Calculated properties

When Al at the Σ3(112)[1-10] symmetric tilt GB in fcc Ir (number of solute atoms per unit GB area = 1.38 nm⁻²) is calculated with r2SCAN meta-GGA (remark: this method missed its lab check), the minimum segregation energy over all sites, relative to the most stable bulk Ir site (negative if bound) is -0.08 eV.